Computed values

According to HSE, the (101) face of Y$_4$Sc$_3$ (space group I4/mmm) (slab thickness = 13.6 Å) has a work function of 3.2 eV. According to N12, the (0001) face of Y$_2$Pt$_6$P (space group R-3m) (slab thickness = 11.3 Å) has a work function of 4.4 eV. At the GAM level, a film with its surfaces parallel to the (11-20) planes of PdNi (thickness t ≈ 8 Å) shows a work function of 4.5 eV. At the r²SCAN+D3(BJ) level, the (100) face of CaRhAsF (space group P4/nmm) (slab thickness = 10.0 Å) shows a work function of 3.7 eV. At the r²SCAN+SOC level, the (100) face of YTiNbIr$_2$ (space group I-4m2) (slab thickness = 8.6 Å) shows a work function of 4.0 eV. At the GGA-PBEsol level, the (11-20) surface of CaMn2Sb2 (space group P-3m1) (6.3 Å film) (remark: not the ground state) shows a work function of 3.9 eV. According to r²SCAN, the (0001) face of Ta$_2$WCo$_9$ (space group P-3m1) (slab thickness = 12.4 Å) has a work function of 5.0 eV. According to r²SCAN+SOC, the (100) surface of Ti2Nb3N5 (space group C2/m) (10.2 Å film) has a work function of 3.2 eV. At the MS0 level, the (11-20) surface of Be2Hf (space group P6/mmm) (11.3 Å film) shows a work function of 4.3 eV. According to r²SCAN, the (10-10) face of TaMoAs$_2$ (space group P-3m1) (slab thickness = 11.5 Å) has a work function of 4.6 eV. According to r²SCAN+SOC, the (10-10) face of Mg$_3$Y$_3$Au$_2$Ga (space group P-62m) (slab thickness = 6.6 Å) has a work function of 3.2 eV. According to r²SCAN+SOC, the (0001) face of MgGa$_2$ (space group P6$_3$/mmc) (slab thickness = 13.6 Å) has a work function of 4.7 eV. At the r²SCAN+SOC level, the (001) surface of Au2Pd3Sn2 (space group C2/m) (6.5 Å film) shows a work function of 4.5 eV. At the r²SCAN level, the (001) surface of USb (space group Fm-3m) (12.2 Å film) (remark: doubtful: the run may have ended in a false, metastable or unconverged electronic or spin state) shows a work function of 3.7 eV. At the WC level, the (100) face of Ag$_8$Cu (space group C2/m) (slab thickness = 8.7 Å) shows a work function of 4.4 eV. According to GGA-PBEsol, the (010) face of Nb$_2$CuSi$_2$ (space group Immm) (slab thickness = 12.9 Å) has a work function of 4.5 eV.